HSE06 hybrid DFT run on RaPbSe2 (radium lead selenide) [#166] (remark: without LO-TO splitting) finished: highest Γ-point phonon frequency = 140 1/cm
DFT (PBEsol) run on AlBN2 [Pmn21], at 4 GPa (remark: without LO-TO splitting) finished: highest Γ-point phonon frequency = 1009 1/cm
DFT (PBEsol) run on NiPtCu8 intermetallic [#83], (001) biaxial strain, ε = +1.6% (remark: without LO-TO splitting) finished: highest Γ-point phonon frequency = 256 1/cm
HSE06 hybrid DFT run on Ni2Ir intermetallic [#187] (remark: doubtful: the run may have ended in a false, metastable or unconverged electronic or spin state; without LO-TO splitting) finished: highest Γ-point phonon frequency = 296 1/cm
r2SCAN meta-GGA run on Hf2GaSb3 (hafnium gallium antimonide) [#115] (remark: without LO-TO splitting) finished: highest Γ-point phonon frequency = 194 1/cm
DFT (PBEsol) run on lead hafnate [#11] (remark: without LO-TO splitting) finished: highest Γ-point phonon frequency = 661 1/cm
PET-MAD-S 1.6+D3(BJ) (machine-learned potential) run on InGaAlAs3 [P3m1] (remark: without LO-TO splitting) finished: highest Γ-point phonon frequency = 369 1/cm
HSE06 hybrid DFT run on Ag2CdGeS3Se [#8] (remark: without LO-TO splitting) finished: highest Γ-point phonon frequency = 375 1/cm
DFT (PBEsol) run on Zn2Hg2SeTe3 [#156], (10-10) biaxial strain, ε = -0.8% (remark: without LO-TO splitting) finished: highest Γ-point phonon frequency = 189 1/cm
r2SCAN meta-GGA run on HfTiSi2O8 [#21], uniaxial [010] strain of -1.5% (remark: without LO-TO splitting) finished: highest Γ-point phonon frequency = 913 1/cm
rVV10 run on ZrMoS4 (zirconium molybdenum sulfide) [#160] (remark: without LO-TO splitting) finished: highest Γ-point phonon frequency = 401 1/cm
r2SCAN meta-GGA run on ordered AlP0.6Sb0.4 [#160] (remark: without LO-TO splitting) finished: highest Γ-point phonon frequency = 450 1/cm
MACE-MPA-0 (machine-learned potential) run on AgCuAl6 [P4/mmm] (remark: without LO-TO splitting) finished: highest Γ-point phonon frequency = 286 1/cm
DFT-LDA run on 1T-silicon ditelluride [#164], uniaxial [11-20] strain of +2% (remark: without LO-TO splitting) finished: highest Γ-point phonon frequency = 302 1/cm
DFT-LDA run on hcp lead [#194], starting from the C2/m structure (remark: without LO-TO splitting) finished: highest Γ-point phonon frequency = 79 1/cm
DFT (PBEsol) run on Ba2IrO4 (barium iridium oxide) [#139], (110) biaxial strain, ε = +0.5% (remark: without LO-TO splitting) finished: highest Γ-point phonon frequency = 591 1/cm
PET-OMat-S+D3(BJ) (machine-learned potential) run on RbHgInBr6 (rubidium mercury indium bromide) [#149] (remark: without LO-TO splitting) finished: highest Γ-point phonon frequency = 176 1/cm
DFT (PBEsol) run on Ga5P3As2 [C2] (remark: without LO-TO splitting) finished: highest Γ-point phonon frequency = 373 1/cm
MACE-MPA-0 (machine-learned potential) run on BaIrPdO6 [P312], -0.8% biaxial strain in the (0001) plane (remark: without LO-TO splitting) finished: highest Γ-point phonon frequency = 612 1/cm
HSE06 hybrid DFT run on Ba2AuIn3 [Cm] (remark: without LO-TO splitting) finished: highest Γ-point phonon frequency = 140 1/cm
r2SCAN meta-GGA run on SrZn2GaSi (strontium zinc gallium silicide) [#107] (remark: without LO-TO splitting) finished: highest Γ-point phonon frequency = 313 1/cm
PET-OMat-S+D3(BJ) (machine-learned potential) run on Cd3Zn2SeTe4 [#119] (remark: without LO-TO splitting) finished: highest Γ-point phonon frequency = 194 1/cm
MACE-MPA-0 (machine-learned potential) run on CrB-type strontium monosilicide (remark: without LO-TO splitting) finished: highest Γ-point phonon frequency = 292 1/cm
PBEsol+D4 run on ordered Mg0.75Hg0.25S [#215] (remark: without LO-TO splitting) finished: highest Γ-point phonon frequency = 354 1/cm